{"formula": "MnBiS2Br", "sg": "C2/m", "xc": "GGA-PBEsol", "remark": "not the ground state", "volume [Å³/atom]": 22}
{"formula": "In5Al3As8", "sg": "Cm", "case": "neutral As vacancy (site 7 of 8), 32-atom cell, from the pure elements", "xc": "HSE", "remark": "doubtful: it includes the strain energy of another functional's geometry", "defect formation energy [eV]": 3.1}
{"formula": "InBi2S4I", "sg": "C2/m", "case": "(0 1 0) face, slab thickness = 9.8 Å", "xc": "HSE", "electron affinity [eV]": 3.9}
{"formula": "SnZnAsSb", "sg": "Cc", "case": "Pb-for-Sn substitution (PbSn), 1 out of 8", "xc": "HISS", "calculated widest gap near the Fermi level [eV]": 0.657, "calculated gap between filled and empty levels [eV]": 0.657}
{"formula": "baddeleyite-type titanium(IV) oxide", "sg": "P21/c", "case": "Fe-for-Ti substitution (FeTi), 1 out of 16", "xc": "r²SCAN", "net spin moment of the cell [μB]": 4, "largest spin moment on one atom [μB]": 3.234}
{"formula": "HgCd4SeTe4", "sg": "Cm", "case": "(0 1 0) face, slab thickness = 4.5 Å", "xc": "HLE16", "ionization energy [eV]": 6.8}
{"formula": "Sb3Te2Se2", "sg": "C2/m", "xc": "r2SCAN+D3(BJ)-ATM", "remark": "doubtful: it includes the strain energy of another functional's geometry", "energy of formation [eV/atom]": -0.1}
{"formula": "Sn2Ir2Ba", "sg": "I4/mmm", "case": "(1 0 0) face, slab thickness = 8.9 Å", "xc": "GGA-PBEsol", "mean distance to the nearest neighbour [Å]": 2.749, "distance between the film's outermost nuclei [Å]": 7.841, "shortest distance between two atoms [Å]": 2.591}
{"formula": "Ba2LuBiO6", "sg": "Fm-3m", "case": "neutral Ba vacancy, 30-atom cell", "xc": "DFT-LDA", "net spin moment of the cell [μB]": 1.995, "largest spin moment on one atom [μB]": 0.121}
{"formula": "RhCr", "sg": "Cmmm", "case": "(1 0 0) face, slab thickness = 11.4 Å", "xc": "MACE-MPA-0 (machine-learned potential)", "surface energy [J/m2]": 2.5}
{"formula": "Ni4Ca3Si4N3", "sg": "I4/mmm", "xc": "MACE-MPA-0 (machine-learned potential)", "elastic constant C44 [GPa]": 56.36, "Poisson's ratio (Hill average)": 0.291}
{"formula": "Ni2Co", "sg": "Immm", "xc": "GGA-PBEsol", "density of states within about 0.4 eV of the Fermi level [states/eV per atom]": 1.144, "spin polarisation near the Fermi level [%]": -63.45, "largest spin moment on one atom [μB]": 1.728}
{"formula": "SnZnPb2Se2Te2", "sg": "P-1", "xc": "SOGGA", "remark": "doubtful: it includes the strain energy of another functional's geometry", "energy of formation [eV/atom]": -0.3}
{"formula": "SnTi2TaS8", "sg": "C2/m", "case": "neutral missing S atom (VS) (site 3 of 4), 24-atom cell, chemical potentials of the pure elements", "xc": "PET-MAD-S 1.6 (machine-learned potential)", "remark": "doubtful: it includes the strain energy of another functional's geometry", "defect formation energy [eV]": 1.8}
{"formula": "SnAg2BeS4", "sg": "I-42m", "case": "(1 0 0) face, slab thickness = 5.2 Å", "xc": "HISS", "calculated smallest direct gap [eV]": 1.877}
{"formula": "GaIn2P2Sb", "sg": "Imm2", "xc": "SG4", "calculated widest gap near the Fermi level [eV]": 0.266, "calculated gap between filled and empty levels [eV]": 0.266}
{"formula": "Ag2CdSiSeTe3", "sg": "Cm", "case": "(010) surface, 4.4 Å film", "xc": "HSE", "electron affinity [eV]": 3.1}
{"formula": "Pt8Fe", "case": "film, in (100) orientation,, thickness ≈ 8 Å, indexed as {110} in the underlying cubic cell, Ag substituted for the outermost Pt", "xc": "GGA-PBEsol", "work function [eV]": 4.4}
{"formula": "Sr3BaSb2O", "sg": "I4mm", "case": "F-for-O substitution (FO), 1 out of 5", "xc": "SevenNet-l3i5 (machine-learned potential)", "substitution energy [eV]": -0.2}
{"formula": "GaAlIn8P6Sb4", "sg": "C2", "xc": "PET-MAD-S 1.6 (machine-learned potential)", "shear modulus (Hill average) [GPa]": 27.26, "Young's modulus (Hill average) [GPa]": 70.45, "highest zone-centre vibration of the computed cell [cm⁻¹]": 351.0, "energy of mixing from In4AlP3Sb2 and In4GaP3Sb2 in the Imm2 structure [meV/atom]": 0.340, "Poisson's ratio (Hill average)": 0.292, "Vickers hardness (empirical estimate) [GPa]": 4.116}
{"formula": "In2B2As3Sb", "sg": "Cm", "case": "(010) surface, 3.7 Å film", "xc": "HSEsol", "remark": "doubtful: this k-mesh is coarse for a metal", "ionization energy [eV]": 5.4}
{"formula": "La4GeAsS2", "sg": "P2/m", "case": "neutral As antisite on the S site (AsS) (site 1 of 2), 32-atom host supercell", "xc": "DFT-LDA", "density of states within about 0.4 eV of the Fermi level [states/eV per atom]": 0.265}
{"formula": "WZn2MgO6", "sg": "R3", "case": "In-for-Zn substitution (InZn) (3-fold site), 1 out of 8", "xc": "AM05", "remark": "doubtful: the moment doesn't fit the electron count, so bands are partly filled on this k-mesh", "net spin moment of the cell [μB]": 0.785, "largest spin moment on one atom [μB]": 0.168}
{"formula": "NbTa2Sc3C6", "case": "film, in (010) orientation,, thickness ≈ 14 Å, indexed as {11-20} in the underlying hexagonal cell, Y substituted for the outermost Sc", "xc": "HISS", "density of states within about 0.2 eV of the Fermi level [states/eV per atom]": 0.121}